formula & system & method & remark & specific resistance added to the clean boundary's [fΩ m²] & specific resistance [fΩ m²] & mean electron reflection probability [%] & Landauer conductance per area [×10¹⁵ S/m²] \\
\hline
copper-containing Σ = 13 (431)[-111] symmetrical tilt boundary in body-centred cubic Mo & substitutional at Mo site, 3.95 solute atoms/nm² & PBEsol + Landauer transport & the same calculation in r2SCAN missed its lab check on pure metals' clean boundaries; may not be converged & 0.061 & 0.832 & 50.5 & 0.6065 \\